r²SCAN+U predicts that a (10-14)-oriented surface of rhombohedral lanthanum cobalt manganite (top layer O, then O and La2CoMnO2, from the bulk band edges) has a conduction band minimum below the vacuum level of 4.08 eV. DFT (r2SCAN) gives a (010)-oriented surface of Sr2Ta2O7 (strontium pyrotantalate) [Cmc2_1] (top layer Sr, then O, from the bulk band edges) a conduction band minimum below the vacuum level of 3.21 eV. DFT (r2SCAN) gives the (10-11) surface of CaCu2S2 [P-3m1] (ending in Cu over S, from the bulk band edges) a conduction band minimum below the vacuum level of 2.33 eV. DFT (r2SCAN) predicts that a (001)-oriented surface of CaFe2O4-type magnesium aluminate (top layer O, then O and Mg, from the bulk band edges) has a conduction band minimum below the vacuum level of 1.44 eV. DFT (r2SCAN) gives the (021) surface of GdBiO4 [C2/c] (ending in half a plane of O over O, half a plane of O and O, from the bulk band edges) a conduction band minimum below the vacuum level of 5.33 eV. DFT (r2SCAN) gives a (010)-oriented surface of RuYO3 [Pnma] (top layer YO, then O, from the bulk band edges) a conduction band minimum below the vacuum level of 2.63 eV. hybrid DFT (HSE06) gives a (011)-oriented surface of ZnBa2As2 [Ibam] (top layer As, then Ba, from the bulk band edges) a conduction band minimum below the vacuum level of 2.54 eV. r²SCAN+U predicts that a (100)-oriented surface of crednerite MnCuO2 (top layer O, then CuMn, from the bulk band edges) has a conduction band minimum below the vacuum level of 4.40 eV. hybrid DFT (HSE06) predicts that a (11-2)-oriented surface of Pt2PdF9 [C2] (top layer PtF, then F, from the bulk band edges) has a conduction band minimum below the vacuum level of 7.69 eV. hybrid DFT (HSE06) predicts that a (10-10)-oriented surface of Zn4MgS5 [P3m1] (top layer Mg2Zn3S5, then Zn5S5, from the bulk band edges) has a conduction band minimum below the vacuum level of 3.07 eV. r²SCAN+rVV10 gives a (130)-oriented surface of CdSr2As2 [Cmc2_1] (top layer Sr, then Cd, from the bulk band edges) a conduction band minimum below the vacuum level of 2.24 eV. DFT (r2SCAN) predicts that a (100)-oriented surface of Y3Si2O8Cl [Pnma] (top layer YO2, then 2 O, from the bulk band edges) has a conduction band minimum below the vacuum level of 1.62 eV. DFT (r2SCAN) gives a (100)-oriented surface of AlVO4 (aluminum vanadate) [I-4] (top layer half a plane of O, then O, from the bulk band edges) a conduction band minimum below the vacuum level of 5.06 eV. hybrid DFT (HSE06) gives a (110)-oriented surface of SnMgAsP [Cc] (top layer half a plane of As, then Mg, As and Sn, from the bulk band edges) a conduction band minimum below the vacuum level of 3.18 eV. hybrid DFT (HSE06) gives a (100)-oriented surface of FeK2P2O7 [P-42_1m] (top layer O, then K, from the bulk band edges) a conduction band minimum below the vacuum level of 1.59 eV. hybrid DFT (HSE06) gives a (01-12)-oriented surface of Sc3MnAg3S8 [R-3m] (top layer AgMnScS3 (out of AgMnScS4), then S, from the bulk band edges) a conduction band minimum below the vacuum level of 5.09 eV.